Q: What does r2SCAN give for Hg3SeTe2 [P6_3mc, No. 186]?
A: The formation energy is -0.20 eV/atom.